Simulation summary

the Rb₂MgHF₃ (1 0 0) surface (No. 71) (t_film = 10.1 Å) was studied in r2SCAN+rVV10, where its surface energy equals 0.50 J/m2. Neutral antisite gold on the magnesium sublattice (Au_Mg) in Mg₂Pd₉Au (No. 123) (24-atom host supercell) was studied in r2SCAN+SOC, where its density of states within about 0.4 eV of the Fermi level equals 0.875 states/eV per atom. Within TM, the MoPt₂Si₂Ge (0 1 0) surface (No. 26) (t_film = 9.3 Å) is found to have a computed band gap of 0.00 eV. Within r²SCAN, Pd₃AgCu₂Au₂In₄ (No. 156) is found to have a volume of 17.0 Å³/atom. the L12 Ni₃Ge (3 1 1) surface (No. 221) (t_film = 6.4 Å) was studied in BEEF-vdW, where its computed band gap equals 0.00 eV. A sheet of Ga2TeS (P63mc) (4 layers) was studied in HSE06+D3(BJ) (remark: doubtful), where its electron affinity equals 3.55 eV. Within HSE06, the NiAs-type IrSb (11-20) surface (t_film = 12.0 Å) is found to have a computed band gap of 0.00 eV. WSi₂C₃ (No. 156) was studied in AM05, where its density of states within about 0.4 eV of the Fermi level equals 0.298 states/eV per atom. F substituting for O (site 5 of 12) in RbHSeO4 (P1) (8.33% F) was studied in HSE06, where its lattice constant a equals 4.676 Å, its lattice constant c equals 10.96 Å and its change in volume per atom equals 3.046 %. Within GGA-PBEsol, antimony replacing indium (Sb_In) in L12 Ni₃In (on 1 of 8 sublattice sites) is found to have a lattice constant a of 3.681 Å, a mean distance from the doped site to its 12 nearest neighbours of 2.588 Å and a change in volume per atom of -0.165 %. the Y₃PdAl₃Si₂ (10-10) surface (No. 189) (t_film = 11.8 Å) was studied in HSEsol (remark: doubtful: it includes the strain energy of another functional's geometry), where its surface energy equals 1.37 J/m2. Within HSE06, the SrW₂O₆ (0 1 0) surface (No. 12) (t_film = 17.6 Å) is found to have an electron affinity of 4.15 eV. the LuPb₂ (1 0 0) surface (No. 139) (t_film = 11.5 Å) was studied in GGA-PBEsol, where its surface energy equals 0.82 J/m2. In₄Te₃S (No. 42) was studied in r²SCAN, where its energy of formation equals -0.42 eV/atom. Ba₈Pd₃P (No. 166) was studied in r²SCAN, where its density of states within about 0.4 eV of the Fermi level equals 0.745 states/eV per atom. Within HSE12s, Mn2CoAl2B2 (Cmmm) is found to have a computed band gap of 0.00 eV.